DyZnAsO (space group P4/nmm); r²SCAN; energy of formation: -2.1 eV per atom
Ca2Pt7HgP3 (space group I-4m2); the bands' velocities (r2SCAN, with PBEsol's spin-orbit correction); plasma energy in r2SCAN, with any correction for spin-orbit coupling: 2.32 eV
MAB phase AlMn$_2$B$_2$(061) slab; r²SCAN; surface energy: 1.9 J/m²
Ruddlesden-Popper Ba2PbO4 (space group I4/mmm), gap: HSE06, wavelength: 589, thickness: 500; an independent-particle absorption spectrum (r2SCAN, shifted to HSE06's gap); calculated height of the onset of absorption above the band gap: 0.66 eV; refractive index at 589 nm: 2.20; birefringence at 589 nm: 0.102
tetragonal Cu$_2$YGe$_2$ (space group I4/mmm); GGA-PBEsol; volume: 16 Å³ per atom
tetragonal Zn$_2$SiTe$_4$ (space group I$\bar{4}$2m); r²SCAN; lattice thermal conductivity in its best direction at 300 K by the Boltzmann equation in r2SCAN: 6.94 W/(m K)
KInO2 (space group R-3m); r2SCAN with independent particles and HSE06's gap, at long wavelengths; long-wave birefringence by independent particles: 0.069; long-wave refractive index by independent particles: 1.86
La3ZnO (space group Cmcm), spin-orbit: if heavy; r2SCAN with the coupling to phonons; Sommerfeld coefficient γ in r2SCAN, with any correction for spin-orbit coupling: 13.89 mJ/(mol K²)
cubic V$_2$Er$_2$O$_7$(110) slab (space group Fd$\bar{3}$m); r²SCAN; surface energy: 1.2 J/m²
tetragonal FeSr$_2$O$_4$ (space group I4/mmm); r²SCAN; energy of formation: -2.5 eV per atom
orthorhombic InMg$_2$AsN$_4$ (space group Pmn2$_1$); HSE06; lattice thermal conductivity along a at 300 K by the Boltzmann equation in HSE06: 42.40 W/(m K); lattice thermal conductivity along b at 300 K by the Boltzmann equation in HSE06: 32.47 W/(m K); lattice thermal conductivity along c at 300 K by the Boltzmann equation in HSE06: 43.29 W/(m K); free path beyond which half of the heat is carried at 300 K by the Boltzmann equation in HSE06: 461.6 nm; mean lattice thermal conductivity with one isotope of each element at 300 K by the Boltzmann equation in HSE06: 39.96 W/(m K); share of the heat-carrying phonons' scattering that is by four-phonon collisions in HSE06 at 300 K: 2.4 %
cubic Mo$_2$MgO$_4$ (space group Fd$\bar{3}$m), temperature: 300; r2SCAN+U (remark: without scattering by spins); lattice thermal conductivity in its best direction at 300 K by the Boltzmann equation in r2SCAN+U: 19.00 W/(m K); mean lattice thermal conductivity with one isotope of each element at 300 K by the Boltzmann equation in r2SCAN+U: 18.44 W/(m K); lattice thermal conductivity along a at 300 K by the Boltzmann equation in r2SCAN+U: 16.95 W/(m K); lattice thermal conductivity along b at 300 K by the Boltzmann equation in r2SCAN+U: 16.95 W/(m K); lattice thermal conductivity along c at 300 K by the Boltzmann equation in r2SCAN+U: 19.00 W/(m K)
tetragonal NiBa$_3$O$_5$ (space group I4/mcm); r²SCAN; volume: 17 Å³ per atom
monoclinic PbLi$_2$O$_3$ (space group C2/c); HSE06; calculated least direct gap: 2.59 eV; calculated band gap with spin-orbit coupling: 2.39 eV; density: 7.01 g/cm³; energy above competing phases: -18 meV/atom
beta-TaON (space group P2$_1$/c); r²SCAN; bulk modulus: 292 GPa
Co4Ni3 (space group P63/m); r2SCAN+rVV10; shear modulus: 105 GPa; Young's modulus: 274 GPa
MgZn4O5 (space group Cm), temperature: 300; Boltzmann equation in the hybrid HSE06; mean lattice thermal conductivity at 300 K by the Boltzmann equation in HSE06: 28.41 W/(m K); lattice thermal conductivity in its worst direction at 300 K by the Boltzmann equation in HSE06: 25.31 W/(m K); ratio of the best direction's lattice thermal conductivity to the worst's at 300 K by the Boltzmann equation in HSE06: 1.28; mean width of the phonons, as a share of their frequency, at 300 K by the Boltzmann equation in HSE06: 0.95 %; share of the lattice thermal conductivity that is tunnelling between modes at 300 K by the Boltzmann equation in HSE06: 1.34 %
tetragonal Ag₂BeGeSe₄ (space group I4̄); AMSET without the carriers' screening of phonons (r2SCAN's bands fitted to HSE06's, with spin-orbit coupling); mobility of holes at 300 K by AMSET: 58 cm²/(V s); peak power factor with holes at 300 K by AMSET: 5.1 μW/(cm K²); Seebeck coefficient with 10¹⁹ holes per cm³ at 300 K by AMSET: 251 μV/K; peak figure of merit with holes at 300 K for an assumed lattice: 0.13; mobility of holes at 300 K by AMSET along the second-best axis: 44 cm²/(V s); rate at which polar phonons scatter holes in the pure crystal at 300 K: 47.3 per ps
orthorhombic HfCdO$_3$ (space group Pnma); HSE06; calculated least direct gap: 4.06 eV
cubic Al$_{12}$W (space group Im$\bar{3}$); r²SCAN; volume: 16 Å³ per atom
monoclinic Mo$_2$Ti$_2$C$_3$(001) slab (space group C2/m); r²SCAN; work function: 3.8 eV
tetragonal ErMn₂Ge₂ (space group I4/mmm); r²SCAN; density: 7.91 g/cm³; energy above competing phases: -39 meV/atom; states at Fermi level: 0.51 per eV per atom
hexagonal WNa$_6$P$_4$ (space group P6$_3$mc); Boltzmann equation in r2SCAN; share of the lattice thermal conductivity that is tunnelling between modes at 300 K by the Boltzmann equation in r2SCAN: 11.22 %; ratio of the best direction's lattice thermal conductivity to the worst's at 300 K by the Boltzmann equation in r2SCAN: 1.24; lattice thermal conductivity in its worst direction at 300 K by the Boltzmann equation in r2SCAN: 1.79 W/(m K); mean width of the phonons, as a share of their frequency, at 300 K by the Boltzmann equation in r2SCAN: 2.20 %; mean lattice thermal conductivity at 300 K by the Boltzmann equation in r2SCAN: 1.93 W/(m K)
hexagonal Al$_3$Ag$_2$Ca(11$\bar{2}$1) slab (space group P6/mmm); r²SCAN; surface energy: 1.1 J/m²